DFT results

hexagonal MnO3Ra in P63/mmc by r2SCAN+U → calculated minimum direct energy gap 2.81 eV, calculated band gap including spin-orbit coupling 2.81 eV
Na2LiRhH4 in Cmcm by HSE → calculated minimum direct energy gap 1.51 eV, calculated band gap including spin-orbit coupling 1.43 eV
orthorhombic NO3Sr2Ta in Immm by HSE → calculated minimum direct energy gap 1.84 eV, calculated band gap including spin-orbit coupling 1.82 eV, calculated minimum direct band gap with spin-orbit coupling 1.82 eV
hexagonal BaGa4O7 in P63/m by GW (G0W0 from r2SCAN) → calculated minimum direct energy gap 5.68 eV, Z(VBM) 0.78, quasiparticle renormalization factor Z at the CBM 0.85, calculated band gap including spin-orbit coupling 5.62 eV, calculated minimum direct band gap with spin-orbit coupling 5.67 eV
monoclinic Cl8Ga2Mn in C2/m by r2SCAN+U+rVV10 → calculated minimum direct energy gap 4.06 eV
tetragonal Nb2OsPtSn2 in I-42d by HSE → calculated minimum direct energy gap 1.25 eV, calculated band gap including spin-orbit coupling 1.00 eV, calculated minimum direct band gap with spin-orbit coupling 1.23 eV
orthorhombic AlBa3Sb3 in Cmce by HSE → calculated minimum direct energy gap 0.98 eV, calculated band gap including spin-orbit coupling 0.80 eV, calculated minimum direct band gap with spin-orbit coupling 0.80 eV
rhombohedral Ba4Mn3O12Ti in R-3m by r2SCAN+U → calculated minimum direct energy gap 2.49 eV
orthorhombic BiF6NO2 in Cmmm by HSE → calculated minimum direct energy gap 5.15 eV, calculated band gap including spin-orbit coupling 5.11 eV, calculated minimum direct band gap with spin-orbit coupling 5.18 eV
triclinic Ag2GaS4Y in P1 by HSE → calculated minimum direct energy gap 1.76 eV, calculated band gap including spin-orbit coupling 1.76 eV
cubic cesium hexachloroiridate(IV) in Fm-3m by HSE → calculated minimum direct energy gap 1.44 eV
orthorhombic silver trifluoride in Pnma by HSE → calculated minimum direct energy gap 2.35 eV